Within ωB97X-D3(BJ), the protolysis transition state (NbCl5 + CH3C(O)OH → Nb(CH3C(O)O)Cl4 + HCl, gas phase) (singlet pathway) is found to have a breaking Nb–Cl bond length of 2.87 Å, a Nb-Cl Mayer bond order (breaking bond) of 0.36, a breaking H–O bond length of 4.02 Å, a H-O Mayer bond order (breaking bond) of 0.00, a length of the forming Nb–O bond of 1.87 Å and a MBO of the forming Nb–O bond of 1.03.